First-principles data

GGA-PBE run on CdZn3S4 (space group P3m1), +2.25% shear strain between [0001] and [11-20] finished: mean distance to the nearest neighbour = 2.376 Å, shortest distance from Zn to its first shell of neighbours = 2.349 Å, longest distance from Zn to its first shell of neighbours = 2.393 Å
GGA-PBEsol run on TaW₂ (space group Fmmm, #69), +2% strain along [100], no Poisson relaxation finished: mean distance to the nearest neighbour = 2.746 Å, shortest distance from Ta to its first shell of neighbours = 2.788 Å, longest distance from Ta to its first shell of neighbours = 2.801 Å
PBE+D3(BJ) run on ZnPb₃O₄ (space group P4mm, #99), +1% strain along [100], no Poisson relaxation finished: mean distance to the nearest neighbour = 2.230 Å, shortest distance from O to its first shell of neighbours = 2.041 Å, longest distance from O to its first shell of neighbours = 2.363 Å
GGA-PBE run on wurtzite MgTe, +2.4% strain along [0001], no Poisson relaxation finished: mean distance to the nearest neighbour = 2.835 Å, shortest distance from Te to its first shell of neighbours = 2.835 Å, longest distance from Te to its first shell of neighbours = 2.860 Å
GGA-PBEsol run on Si₃Ge₃N₈ (space group Pm, #6), biaxially strained by +2.25% in the (010) plane, cell otherwise fixed finished: mean distance to the nearest neighbour = 1.793 Å, shortest distance from Si to its first shell of neighbours = 1.754 Å, longest distance from Si to its first shell of neighbours = 1.795 Å
GGA-PBE run on HfNb3O8 (space group Immm), -3% biaxial strain in the (001) plane, other dimensions held finished: mean distance to the nearest neighbour = 1.994 Å, shortest distance from O to its first shell of neighbours = 1.963 Å, longest distance from O to its first shell of neighbours = 2.106 Å
GGA-PBEsol run on NbCo₆Ge₆ (space group P6/mmm, #191), same cell size and shape as NbRh₆Ge₆ finished: mean distance to the nearest neighbour = 2.519 Å, mean distance from the Co site to its 10 nearest neighbours = 2.621 Å
GGA-PBEsol run on anatase TiO₂ (space group I4₁/amd, #141), same cell size and shape as NbO₂ finished: mean distance to the nearest neighbour = 1.916 Å, mean distance from the Ti site to its 6 nearest neighbours = 1.981 Å